First-principles data

Q: What does hybrid DFT (HSE06) give for C on Ga's site with added H near the interface of Al2O3 on cation-terminated In0.5Ga0.5As(001) (2.9 Å into the In0.5Ga0.5As from interface 1, the upper cation-terminated (001) face of In0.5Ga0.5As against Al2O3) (remark: one site in one model; one charge is only metastable; the defect moves or rebonds away from this site; this method missed its lab check)?
A: The defect transition level (+2/+1) above E$_{V}$ of In$_{0.5}$Ga$_{0.5}$As is 0.71 eV.

Task: estimate the HISS result for P-on-In substitution close to the interface of a pseudomorphic In$_{0.5}$Ga$_{0.5}$As layer on InP(001) (1.0 Å into the InP from interface 1, at a site bonded to 2 As + 2 P) (remark: one site in one model; the same calculation in HSE06 missed its lab check).
Answer: defect transition level (+2/+1) above E$_{V}$ of In$_{0.5}$Ga$_{0.5}$As 0.57 eV and defect transition level (+1/0) above E$_{V}$ of In$_{0.5}$Ga$_{0.5}$As 0.76 eV